DFT results

1. yttrium gallium aluminum nitride YGa6AlN8 (#111), neutral Al antisite on the Ga site (site 2 of 3), 32-atom cell: HSE mean outward displacement of first-shell atoms from the defect site -0.049 Å, maximum host-atom displacement 0.050 Å
2. Ga2AlBN4 (P-42m), Si substituting for B, 1 in 4: PET-OMAD-S (machine-learned potential) substitution energy E_sub -1.10 eV
3. intermetallic Ta4RhCo (#124): GGA-PBEsol min. optical phonon freq. at Γ (imag. as negative) 83.12 1/cm
4. hafnium zirconium titanium nitride Hf4Zr2TiN7 (#160), N-site O (site 4 of 7), 14.3% O: r²SCAN density of states within about 0.4 eV of the Fermi energy 0.339 states/eV per atom
5. strontium iridium indium germanide Sr2Ir4InGe3 (#115), neutral Ge antisite on the Ir site (site 1 of 3), 30-atom cell: r2SCAN+SOC density of states within about 0.4 eV of the Fermi energy 0.456 states/eV per atom
6. nickel niobium oxide NiNbO4 (#12): HSE calculated E_g 0.00 eV
7. Mo3InS3 (P63/m), neutral Mo-on-In antisite, 28-atom cell, from the pure elements: HSE (remark: doubtful: it includes the strain energy of another functional's geometry) energy of formation 2.75 eV
8. TaNb3VN5 (Amm2), neutral Nb vacancy (site 3 of 3), 50-atom cell, from the pure elements: PET-OMat-S (machine-learned potential) energy of formation 3.16 eV
9. HfPdIn (P-62m): GGA-PBEsol incompressibility 142 GPa
10. TiTa3NbC5 (Cm), neutral C vacancy (next to 1 Nb and 5 Ta), 30-atom cell, from the pure elements: GGA-PBEsol energy of formation 0.44 eV
11. Ir2Ni (I4/mmm), (101) surface, 10.4 Å film: r²SCAN calculated E_g 0.00 eV
12. BaMgAgGe2 (I-4m2), (100) surface, 9.0 Å film: HISS+SOC work function 3.37 eV